First-principles data

With PBEsol (partly with r2SCAN force constants) + T-matrix and Boltzmann transport, we obtain for Mn on Hf's site in monoclinic HfO2 [P21/c] (charge -2, 5 unpaired electrons, no free-carrier scattering, 1e20 defects/cm³) (remark: the same calculation in r2SCAN missed its lab check on dopants that give free carriers; the defect's scattering is probably a little low; leaves out scattering by the defect's spin or reorientation; the host's anharmonic force constants fit less well than usual) a mean phonon-defect scattering rate (1.5 THz) of 4.5 ns⁻¹, a mean phonon-defect scattering rate (2 THz) of 15 ns⁻¹, a mean phonon-defect scattering rate (3 THz) of 43 ns⁻¹, a mean phonon-defect scattering rate (4 THz) of 56 ns⁻¹, a mean phonon-defect scattering rate (6 THz) of 51 ns⁻¹ and a mean phonon-defect scattering rate (8 THz) of 93 ns⁻¹.